- lithium calcium silicide (Li2CaSi) (P4/mmm): SevenNet-l3i5 (machine-learned potential) formation energy -0.1 eV per atom